Simulation summary

compound; space group; method; formation enthalpy [eV per atom]
Y2FeRu5B2; #127; r2SCAN meta-GGA; -0.4
Zn2GaCr3Se8; #166; r2SCAN meta-GGA; -0.8
Rb3BeH5; #140; r2SCAN meta-GGA; -0.3
Hf3TaV8; #156; r2SCAN meta-GGA; 0.0
Ca2Rh5Ga2Si; #127; r2SCAN meta-GGA; -0.7
RbAgPuSeS2; #11; r2SCAN+rVV10; -1.4
Ra2FeSbO6; #225; r2SCAN+U; -2.3
Ba2Mg15Zn2; #166; r2SCAN meta-GGA; 0.0